Simulation summary

- single gas-phase pair of neutral Mg and Xe atoms, lowest-energy state found, classical scattering from the repulsive branch, Mg incident on Xe at rest, as a function of laboratory energy: scalar-relativistic r²SCAN (remark: not checked against measurements) cross-section for nuclear stopping at an energy of 119 eV 132 eV Å², cross-section for nuclear stopping at an energy of 356 eV 223 eV Å², cross-section for nuclear stopping at an energy of 1185 eV 372 eV Å², cross-section for nuclear stopping at an energy of 3555 eV 520 eV Å²
- am-InGaZnO₄, Zn atom (bonded to 4 O; 3.97 Å from the defect) at an O vacancy holding two H (charge 0; as two H on metals; the missing O was bonded to 1 In, 1 Ga and 1 Zn; nearest metals Ga at 1.9 Å, Zn at 2.3 Å, In at 2.5 Å, Ga at 2.8 Å and Ga at 3.1 Å): r²SCAN (remark: not checked against measurements; a learned potential made the glass; includes a lasting rearrangement of the glass; with the core hole its sign may differ) initial-state chemical shift of the Zn 1s binding energy from its mean in the defect-free film -0.21 eV, initial-state Zn 1s core-level binding energy shift relative to the same atom in the defect-free structure -0.06 eV
- 4H-SiC [#186], bismuth replacing silicon, 4H phase, 1×10²⁰ cm⁻³ defects on Si h sites, charge state +1, without free-carrier scattering, orientationally averaged: r²SCAN + T-matrix and Boltzmann transport (remark: this method missed its lab check on dopants that give free carriers) κ_L (300 K, defect mass perturbation only) 134 W m⁻¹ K⁻¹
- Si0.5Ge0.5(100)-(2×1), with one H on each dimer atom, etch step (*Ge)(*GeH)(*Si)SiH + HCl(g) → (*Ge)(*GeH)SiHCl + *SiH (HCl breaking the Si-Si back bond), at the Si that starts bonded to H at 1.49, Si at 2.36, Ge at 2.40 and Ge at 2.45 Å, whose 2.36 Å bond breaks, 1.22 nm² cell: r²SCAN+rVV10 (remark: one random arrangement of the alloy) Δμ_⊥ per cell (outward positive, post-step minus pre-step surface, any gas product gone) -0.14 e Å
- yttrium and cerium co-doped monoclinic Hf₀.₅Zr₀.₅O₂ (P21/c) on 12.5% and 6.25% of cation sites respectively, with 3.12% of O sites vacant for charge compensation, zero external stress, random alloy modelled by one Hf₁₃Zr₁₃Y₄Ce₂O₆₂ SQS: r²SCAN+rVV10 (remark: the monoclinic phase is strongly distorted) density 7.459 g cm⁻³, effective frequency of the polar lattice vibrations 322 cm^-1
- bare Si(100) in the p(2×2) buckled-dimer reconstruction, Mo atom (in ClMoO2; bonded to 2 O and Cl, and to Si of the surface) of the adsorbed product of the step MoO2Cl2 → MoO2Cl* + Cl*, adsorbate coverage of 0.85 per nm²: r²SCAN ΔSCF on r²SCAN+rVV10 geometries (remark: not checked against measurements; the product may have lower forms; about the mean of a spin-split line; less sure for a transition metal in a compound) initial-state Mo 3d5/2 binding-energy shift vs. Mo bound to 2 O and 2 Cl in MoO₂Cl₂(g) -1.45 eV
- loss of Cl⁻ from YCl₂(NCO) on gas-phase electron attachment to leave neutral YCl(NCO): r²SCAN-D4//ωB97X-D3(BJ) (remark: not checked against measurements) 0 K thermochemical limit for the reaction 1.74 eV
- *CCHCHCHC → *CCHCHCC + *H on the Al/Ni-terminated NiAl(110) facet: r²SCAN+rVV10//rev-vdW-DF2 (remark: the same calculation in rev-vdW-DF2 missed its lab check; a much lower path may exist) reaction barrier measured from the adsorbed reactant 2.03 eV
- I_Si defect 0.3 Å beneath the Ni/Si-terminated (111) surface of NiSi, I relaxes to an off-site position, axes chosen so that b < a < c: rev-vdW-DF2 vertical position of I above the clean surface's outermost atoms 1.11 angstrom, displacement Δr of I from its nominal lattice site 1.42 angstrom, nearest I–Ni separation 2.52 angstrom, Bader effective charge of I -0.20 e, largest shift in a host atom's position 0.14 angstrom
- Zn solute atom at the [11̄0]-axis Σ3 symmetric tilt CSL boundary on the (112) plane of bcc Mo, Γ = 1/0.73 atoms/nm²: RPBE (remark: only its sign in r2SCAN was checked against measurements) Rice-Wang change in work of separation per solute atom, solute at its most stable site on either fracture surface (negative if embrittling) -1.02 eV
- [Cd(C₅H₇O₂)(H₂O)₅]⁺ dissolved in water, pentagonal bipyramidal, singlet, ligand bound by 2 carbonyl O; ligand, in any protonation state: acetylacetonate: B3LYP-D4/C-PCM with no outer waters highest normal-mode frequency (harmonic) 3835 cm^-1
- amorphous Al₂O₃ with 7.2 OH/nm², reaction C6H6O3P* + H* → PhPO3H2 at a full inhibitor layer of phenylphosphonic acid (bound by PhPO3H2 + OH* → PC6H6O3* + H2O; 3.6 per nm²), A = 1.11 nm² per cell: transition-state theory on rev-vdW-DF2//r²SCAN+rVV10 (remark: r2SCAN+rVV10 missed its lab check on layers' densities and losses; one patch of a glass that a learned potential made; the saddle may be that of another motion; the slab has a lower form; with estimated vibrations) log10(k_f/s⁻¹) at 250 °C -1.4
- Co(CH3C(O)CHC(CH2)O) adsorbed on Si-terminated CoSi2(111): RPBE//rev-vdW-DF2 (remark: the same calculation in rev-vdW-DF2 missed its lab check) ΔE_form (ref. Co(s), CH₄(g), H₂O(g), H₂(g)) 6.24 eV
- CoCl₂⁺ formation from gas-phase CoCl₂Br (e⁻ + CoCl₂Br → CoCl₂⁺ + Br + 2e⁻): ωB97M-V//ωB97X-D3(BJ) (remark: not checked against measurements) 0 K thermochemical limit for the reaction 11.80 eV
- HfZrO₄ [#7], vacancy–carbon complex (Vac_{O}–C_{O}), polar orthorhombic phase, Hf and Zr in alternate (001) planes, charge -1, spin 1/2, on the O site with 1 Hf and 2 Zr at a mean 2.11 Å and the O site with 2 Hf and 2 Zr at a mean 2.19 Å, about C1 symmetry, nucleus: Zr with 6 O at 2.11 to 2.23 Å, with the most spin: HSE (remark: this charge is never the stable one; the isotropic part is numerically unsure by about 3 MHz; the isotropic part lacks core polarization) ⁹¹Zr principal hyperfine coupling constant of smallest magnitude -146 MHz, intermediate-magnitude principal value of the ⁹¹Zr hyperfine tensor -150 MHz, largest-magnitude principal value of the ⁹¹Zr hyperfine tensor -201 MHz
- GeI⁺ formation from gas-phase GeHI (e⁻ + GeHI → GeI⁺ + H + 2e⁻): ωB97M-V//ωB97X-D3(BJ) (remark: not checked against measurements) 0 K thermochemical limit for the reaction 9.93 eV
- amorphous oxide with a metal composition of In:Ga:Zn = 3:1:2, O atom (bonded to 2 In, 1 Ga and 1 Zn; 2.97 Å from the defect) at an O vacancy holding one H (charge +1; as H on metal; the missing O was bonded to 2 In and 2 Zn; nearest metals Zn at 1.9 Å, In at 2.1 Å, In at 2.9 Å, Zn at 3.1 Å and Ga at 3.1 Å): HSE06 on r²SCAN geometries (remark: such values missed their lab check; a learned potential made the glass) ¹⁷O C_Q 1.44 MHz
- isolated Mo atom dissolved in a-SiO₂ (OH:Si = 1:6), total charge +3, E_F halfway between the band edges, sample mean over cells with the metal at each cell's lowest-energy site: HSE06 on r²SCAN geometries (remark: not checked against measurements; the glass is a bond-switching model; the glass settled further in some cells) E_sol (ref. free Mo atom) 0.72 eV
- monoclinic HfO₂ [#14], selenium replacing oxygen, O site with 3 Hf ligands, mean bond length 2.08 Å, net spin moment 0 μB when the charge is +2 and 1 μB when it is +1: HISS (remark: it has rearranged away from the named sites; one charge is never the lowest (negative U); this method missed its lab check) charge-state transition level (2+/+) referenced to the VBM 3.13 eV, charge-state transition level (2+/+) under the CBM 3.45 eV
- BaZrO₃ with the perovskite structure, C2/m phase, (111) film, biaxial strain of 0%, a ≤ b ≤ c in pseudocubic notation: r²SCAN+rVV10 (remark: not checked against measurements; its symmetry isn't settled) a 4.193 angstrom, unit-cell edge length b 4.193 angstrom, length of lattice vector c 4.196 angstrom, V/Z 73.77 Å³, average M–X–M angle between connected octahedra 176.2 degrees
- gaseous MoCl2(OMe), name: dichloro(methoxo)molybdenum: CCSD(T)//ωB97X-D3(BJ) (remark: not checked against measurements) vertical IP 8.64 eV, adiabatic ionization energy 7.96 eV, vertical electron affinity 1.11 eV, EA_ad 1.69 eV, anion vertical electron detachment energy (VEDE) 2.65 eV
- GaN, interstitial oxygen atom, M_tot = 1 μ_B at q = +1, M_tot = 0 μ_B at q = 0: HISS (remark: the same atoms are lower as another defect; such values missed their lab check) structural relaxation energy of the q = +1 state from the atomic positions of the q = 0 state 1.39 eV, electron–phonon coupling strength (Huang–Rhys factor) in charge state +1, from the geometry of charge state 0 41, effective vibrational energy ħΩ of the charge +1 state along the +1/0 configuration coordinate 32 meV, structural relaxation energy of the q = 0 state from the atomic positions of the q = +1 state 0.96 eV, electron–phonon coupling strength (Huang–Rhys factor) in charge state 0, from the geometry of charge state +1 25, effective vibrational energy ħΩ of the charge 0 state along the +1/0 configuration coordinate 35 meV
- gas-phase reaction MoCl4(thf)2 → MoCl3(thf)2 + Cl, thf: tetrahydrofuran: a collision-limit estimate on r²SCAN-D4//PBE0-D3(BJ) (remark: not checked against measurements) log10 of the upper limit to the high-pressure-limit rate constant (s⁻¹) at 200 °C -16.3, log10 of the upper limit to the high-pressure-limit rate constant (s⁻¹) at 300 °C -10.5, log10 of the upper limit to the high-pressure-limit rate constant (s⁻¹) at 400 °C -6.3
- CoSi [#198], bound F–vacancy pair, with the vacancy on the Si site,, F coordination: 6 Co + 3 Si, vacancy E_f included, F ref.: HF with H₂ evolved, Si ref.: pure element: PBEsol on rescaled r²SCAN geometries (remark: not checked against measurements) solution energy E_sol excluding zero-point energy 5.34 eV, solution energy including r2SCAN zero-point energy 5.26 eV
- HfBr₃⁺ formation from gas-phase HfBr₄ (e⁻ + HfBr₄ → HfBr₃⁺ + Br + 2e⁻): CCSD(T)//ωB97X-D3(BJ) (remark: not checked against measurements) 0 K thermochemical limit for the reaction 12.10 eV
- β-Ga₂O₃ [#12], oxygen–oxygen complex (Oᵢ–Oᵢ), charge +2, at a 3-fold site of O, C1 symmetry, local vibrational mode: the 2nd highest of 2, shared by the defect's O and O: PBEsol at r²SCAN's lattice (remark: its lab check passed, but had no case like this) ω_harm 889 cm^-1
- gas-phase EI fragmentation pathway SO₂(OH) + e⁻ → SO(OH) + O⁺ + 2e⁻: CCSD(T)//ωB97X-D3(BJ) (remark: not checked against measurements) 0 K thermochemical limit for the reaction 17.25 eV
- *CH₃C(N)N → *CH₃CN + *N on the Al/Co-terminated CoAl(110) facet: optB88-vdW//rev-vdW-DF2 (remark: not checked against measurements) energy change of the surface reaction, each species adsorbed on its own -0.37 eV
- Ta3N5 [Cmcm], interstitial Na: r²SCAN sodium Bader net charge at a total defect charge of +1 0.84 e
- gas-phase ion-pair formation e⁻ + TiF4(PMe3) → TiF4⁻ + PMe3⁺ + e⁻: ωB97M-V//ωB97X-D3(BJ) (remark: not checked against measurements) 0 K thermochemical limit for the reaction 6.67 eV
- reaction H2* → 2 H* on Si-terminated tetragonal MoSi2(112) precovered with 16.9 F per nm², in-plane cell area 1.24 nm²: r²SCAN+rVV10//rev-vdW-DF2 (remark: the same calculation in rev-vdW-DF2 missed its lab check on clean surfaces' barriers; the barrier may be too high, as the path starts above the reactants' lowest state; the surface itself rearranges; the layer rearranges into a higher form than its reference, and a lower one may exist; may include a further rebuilding of the surface; the saddle is mainly another motion than the bond's breaking) apparent activation energy relative to the gas-phase reactant 1.18 eV
- polar orthorhombic (Pca21) ZrO2 with Sr on 6.25% of the cation sites and compensating vacancies on 3.12% of the O sites, with the dopants filling adjacent cation planes in turn, normal to the polar phase's b axis, stress-free, Zr30Sr2O62 cell, single domain, axis 1 the long one and 3 along the polarization as counted from fluorite: r²SCAN (remark: not checked against measurements) stress-form piezoelectric constant (e33) -1.15 C/m2, stress-form piezoelectric constant (e31) -1.75 C/m2, stress-form piezoelectric constant (e32) -1.66 C/m2, stress-form piezoelectric constant (e15) -0.57 C/m2, stress-form piezoelectric constant (e24) 0.49 C/m2